CH2C(CH)OH adsorbed on the Ir(111) surface | rev-vdW-DF2 | shortest C–Ir bond length between adsorbate and surface 2.03 Å | longest C–H bond in the adsorbed species 1.11 Å | maximum C–C bond distance in the adsorbate 1.48 Å | intramolecular C–O bond length of the adsorbed species 1.36 Å | intramolecular O–H bond length of the adsorbed species 0.98 Å